Calculated properties

At the r2SCAN with HSE06 band edges level, niobium incorporated on the tellurium sublattice (Nb_Te) in γ-tellurium dioxide (in the growth that favours it most) (remark: further charges may be stable) shows a formation energy with Fermi level in mid gap of 1.68 eV.